Computed values

According to PBEsol, cadmium cyanamide (CdCN2) (R-3m, #166) (-0.75% uniaxial deformation along [11-20]) has a lowest ω_opt(Γ) (< 0 if imaginary) of 187.9 cm⁻¹, an ε∞ (isotropic average) of 4.622 and a directionally averaged long-wavelength refractive index of 2.150.